First-principles data

Task: estimate the PBEsol result for Se1 Te4 Zn5 in R3m, #160.
Answer: ρ 5.672 g/cm3, mean distance to the closest neighbouring atom 2.570 angstrom, lattice parameter a 4.236 angstrom, c-axis lattice parameter 51.79 angstrom and ⟨d⟩ from the Zn site to its 4 NNs 2.593 angstrom

Task: estimate the PBEsol result for Cd1 Si4 in Fmmm, #69.
Answer: ρ 4.026 g/cm3, mean distance to the closest neighbouring atom 2.434 angstrom, lattice parameter a 4.827 angstrom, unit-cell edge length b 5.939 angstrom, c-axis lattice parameter 12.94 angstrom and ⟨d⟩ from the Cd site to its 8 NNs 3.056 angstrom

Experiment gives ZnO (zincite, P63mc) a density of 5.68 g/cm³ (specific gravity).
Task: estimate the rVV10 result for ZnO in P4/mmm.
Answer: ρ 4.698 g/cm3, mean distance to the closest neighbouring atom 2.023 angstrom, lattice parameter a 2.860 angstrom, c-axis lattice parameter 3.516 angstrom and ⟨d⟩ from the Zn site to its 4 NNs 2.023 angstrom

Q: What does PBEsol give for In1 Li2 Pt1 in F$\bar{4}$3m, #216?
A: The ρ is 8.642 g/cm3, the mean distance to the closest neighbouring atom is 2.724 angstrom, the lattice parameter a is 6.290 angstrom and the ⟨d⟩ from the In site to its 8 NNs is 2.724 angstrom.

Q: What does PBEsol give for Al2 As5 B1 Ga1 In1 in R3m, #160?
A: The ρ is 4.718 g/cm3, the mean distance to the closest neighbouring atom is 2.363 angstrom, the lattice parameter a is 3.941 angstrom, the c-axis lattice parameter is 48.98 angstrom and the mean distance between the As site and its first-shell neighbors is 2.428 angstrom.

Q: What does PBEsol give for C3 N1 Zr4 in Pm$\bar{3}$m, #221?
A: The ρ is 6.900 g/cm3, the mean distance to the closest neighbouring atom is 2.320 angstrom, the lattice parameter a is 4.639 angstrom and the ⟨d⟩ from the Zr site to its 6 NNs is 2.320 angstrom.

Q: What does PBEsol give for C8 Si7 Zr1 in P3m1, #156?
A: The ρ is 3.630 g/cm3, the mean distance to the closest neighbouring atom is 1.907 angstrom, the lattice parameter a is 3.122 angstrom, the c-axis lattice parameter is 20.80 angstrom and the ⟨d⟩ from the Zr site to its 4 NNs is 2.117 angstrom.

Task: estimate the PBEsol result for L12 Pt$_3$Zn in Pm$\bar{3}$m, #221 (under uniaxial strain of +3% in the [001] direction).
Answer: ρ 18.45 g/cm3, mean distance to the closest neighbouring atom 2.709 angstrom, shortest center-to-vertex distance in the Pt coordination polyhedron 2.709 angstrom, longest center-to-vertex distance in the Pt coordination polyhedron 2.766 angstrom and average lateral strain -1.122 %

Task: estimate the PBEsol result for Pb2HfZrO6 in P4/mmm.
Answer: ρ 9.202 g/cm3, mean distance to the closest neighbouring atom 2.232 angstrom, lattice parameter a 4.129 angstrom, c-axis lattice parameter 8.259 angstrom and ⟨d⟩ from the Pb site to its 12 NNs 2.920 angstrom

Experimentally, LiI (Fm-3m) has a density of 4.06 g/cm³ (B1) and a = 6 Å (rock salt, X-ray diffraction).
Q: What does PBEsol give for LiI in Fm-3m?
A: The ρ is 4.320 g/cm3, the mean distance to the closest neighbouring atom is 2.952 angstrom, the lattice parameter a is 5.904 angstrom and the ⟨d⟩ from the I site to its 6 NNs is 2.952 angstrom.

Q: What does PBEsol give for CaAl2ZrO6 in R32?
A: The ρ is 4.763 g/cm3, the mean distance to the closest neighbouring atom is 1.932 angstrom, the lattice parameter a is 5.208 angstrom, the c-axis lattice parameter is 12.52 angstrom and the ⟨d⟩ from the Ca site to its 12 NNs is 2.618 angstrom.

Task: estimate the r²SCAN result for Ag2 Al1 Li1 in P4/mmm, #123 (P4/mmm ordering, 67% unlike pairs).
Answer: ρ 6.708 g/cm3 and mean distance to the closest neighbouring atom 2.719 angstrom